Calculated properties

compound  space group  case  functional  remark  result
cyclo[C(CH₂)CHCHCHCH]* + * → cyclo[C(CH₂)CCHCHCH]* + H* on Al-terminated ZrAl₃(110) in the D0_23 structure  -  -  r²SCAN+rVV10//rev-vdW-DF2  not checked against measurements  reaction energy (each species adsorbed separately) 0.38 eV
one Br atom on free-standing graphene with a four-atom hole (one C and its three neighbours) whose 6 rim atoms each carry one H  -  activated complex for permeation  r²SCAN+rVV10  within the noise  harmonic wavenumber of the guest with the sheet held still (3rd highest mode) 44 cm-1
H-terminated Ge(110) (one H per surface Ge atom)  -  etch step F2(g) → F (on a further Ge) + F (on a further H), with the surface's Ge-Ge and Ge-H parted, which frees HF, with the surface's Ge-Ge formed (the first reaction of F2 near the Ge-Ge back bond of (*Ge)(*GeH)GeF2; once the site has reacted with 1 HF), supercell cross-section 1.36 nm²  r²SCAN+rVV10  the saddle may be that of another motion  F-F distance at the transition state (a bond that the reaction breaks) 1.41 Å
P21/c monoclinic phase of HfO₂ with Mg dopants on 6.25% of cation sites and W co-dopants on 6.25%  -  stress-free, Hf₂₈Mg₂W₂O₆₄ SQS supercell, one configuration  r²SCAN+rVV10  not checked against measurements  Hill bulk modulus 182 GPa; Hill shear modulus 97 GPa
Co_2 on unpassivated Si(100) p(2×2) (buckled-dimer reconstruction)  -  putative global minimum, unreacted with the surface  r²SCAN+rVV10  this method missed its lab check; an atom lies within the surface; the lowest form lies wholly beneath the top layer; rests on an intact structure that is metastable against reacting with the surface; the flat form isn't level  binding energy per atom against free atoms (positive if bound) 3.84 eV
bare anatase TiO2(101)  -  C atom (in C8H24N4Ta; bonded to 3 H and N; C-N 1.47 Å; one of 6 alike) of the adsorbed product of the step Ta(NMe2)5 → Ta(NMe2)4* + NMe2*, coverage 0.86 per nm²  HSE06 ΔSCF on r²SCAN+rVV10 geometries  not checked against measurements; the product may have lower forms  core-level C 1s binding-energy shift (relative to C bonded to 3 H and N in gaseous Ta(NMe2)5) 0.12 eV
a-InGaZnO (In:Ga:Zn = 5:1:6)  -  O atom (bonded to 3 In; 2.80 Å from the defect) at an O vacancy with one H 3.7 Å away (charge -1; as H on metal; the missing O was bonded to 2 In and 2 Zn; the metals nearest to the vacant site are Zn at 1.8 Å, In at 2.0 Å, Zn at 2.3 Å, In at 2.7 Å and In at 3.4 Å)  r2SCAN  such values missed their lab check; a learned potential made the glass; it may ionize in a larger cell; metals trap two of the electrons, and in HSE06 such forms are almost never as stable as charge +1  quadrupole coupling C_Q of ¹⁷O 4.43 MHz; field-gradient asymmetry η 0.31
interstitial N atom in the vicinity of the SiO₂/Si₃N₄ interface  -  located 3.1 Å inside the amorphous Si₃N₄ layer from interface 1, coordinated by 1 N + 2 Si at charge +1 and by 3 Si at charge -3  HSE06  one site in one model  net spin moment (charge state -1) 0.00 μB; length of the N atom's shortest bond, to Si (charge state -1) 1.702 Å; intrinsic atomic orbital (IAO) charge of the N atom (charge state -1) -1.08 e
hexagonal niobium disilicide (NbSi₂)  P6₂22  vacancy-mediated migration of Au, Nb-site substitutional–vacancy pair, vacancy also on the Nb site  RPBE on r²SCAN geometries  not checked against measurements  solute-vacancy binding energy (positive if they attract) 0.29 eV
reaction CoCp(CO)2* → Co(cyclo[CCHCHCHCH])(CO)2* + H* on Co/Si-terminated CoSi(100) precovered with 20.5 Co per nm²  -  cell cross-section 1.56 nm^2  harmonic transition-state theory on r²SCAN+rVV10//rev-vdW-DF2  the same calculation in rev-vdW-DF2 missed its lab check on clean surfaces' barriers; the energy of spin polarization is rev-vdW-DF2's; a pose with a barely broken bond is lower; an adsorbate's ring lies on the surface, and has nearly left its metal; an adsorbed state may be short-lived; it may split as it lands; the slab's lower magnetic state isn't used; may be too fast, as any rise to the separated fragments isn't counted  log10 of the forward rate constant in s⁻¹ (200 °C) 9.7; log10 of the forward rate constant in s⁻¹ (300 °C) 10.2; log10 of the forward rate constant in s⁻¹ (400 °C) 10.5
Bi2O2Se  I4/mmm  cleavage on the (001) plane, anti-ThCr2Si2-type structure, cut between atomic planes 1.81 Å apart, with Se outermost on one side and Bi on the other  r2SCAN  on a k-mesh that may miss the band edges  theoretical band gap (at a rigid opening of 0.15 Å) 0.64 eV; theoretical band gap (at a rigid opening of 0.3 Å) 0.42 eV; theoretical band gap (at a rigid opening of 0.45 Å) 0.19 eV; theoretical band gap (at a rigid opening of 0.6 Å) 0.00 eV; theoretical band gap (at a rigid opening of 0.8 Å) 0.00 eV; theoretical band gap (at a rigid opening of 0.91 Å) 0.00 eV
reaction Ru(C6H6)(tmm)* → Ru(C6H6)* + tmm* on Ru(0001) precovered with 10.1 H per nm²  -  1.59 nm² cell, tmm: trimethylenemethane  harmonic transition-state theory on rev-vdW-DF2  this method missed its lab check on clean surfaces' barriers; the barrier may be too high, as the path starts above the reactants' lowest state; the search may have missed a lower arrangement of the layer; the path may rise further; any barrier to entering the layer is left out; only an estimate, as no saddle converged; may be too fast, as any rise to the separated fragments isn't counted  log10 of the reaction probability per collision from the gas (300 °C, if the layer doesn't block it) 0.0
amorphous Ta₂O₅ surface at a coverage of 4.7 OH per nm²  -  surface O atom (bonded to 2 Ta, and to Al of the adsorbate; 1.9 Å below the adsorbate-free surface's top heavy atom) beside the adsorbed product of the step O-H* + AlMe2Cl → O-AlMeCl* + CH4, at a coverage of 0.79/nm²  HSE06 ΔSCF on r²SCAN+rVV10 geometries  its lab check passed, but had no case like this; one small patch, and a learned potential made the glass; the surface is metastable, as it has a lower form; the product may have lower forms  core-level O 1s binding energy (from the vacuum level of the adsorbate-free surface, calibrated to one measured line) 535.31 eV; core-level O 1s binding-energy shift (relative to the substrate's own line) -0.01 eV
bare β-Ga2O3(010)  -  ordered monolayer of C6H6O (R-OH → RO* + H*, R = phenyl, H* on a surface anion), 1.46 molecules per nm², 1 per cell  rev-vdW-DF2  this kind of calculation missed its lab check; includes a rearrangement of the surface  monolayer thickness (from the uncoated surface's top atom to the molecules', not counting H) 4.3 Å
reactant-side complex along the gas-phase abstraction path from PtCl₂(CO)₂ + GeH₃ to PtCl(CO)₂ + GeH₃Cl  -  spin-1/2 state  ωB97X-D3(BJ)  -  entropy at 298 K and 1 bar relative to the separated reactants -132.1 J/(mol K); Pt-Ge distance (additional bond between the two reactants) 2.43 Å; Pt-Ge Mayer bond order (additional bond between the two reactants) 0.74; total Hirshfeld charge on the first reactant's atoms -0.02 e; net spin population on the first reactant's atoms 0.97
RuSi  Pm-3m  Zn on Ru's site, rich limits set by the pure elements or spontaneous vacancies, ignoring other compounds  RPBE on r²SCAN geometries  not checked against measurements  solution energy (Ru-rich, Zn from bulk Zn) 2.45 eV; solution energy (Si-rich, Zn from bulk Zn) 1.98 eV